low-density amorphous structure of InGaZnO4 at 4.75 grams per cubic centimetre, O atom (bonded to 4 Zn at 1.84 to 2.08 Å), pristine, quenched model 3 | HSE06 on r²SCAN geometries (remark: such values missed their lab check; a learned potential made the glass) | ¹⁷O quadrupolar coupling constant C_Q 2.44 MHz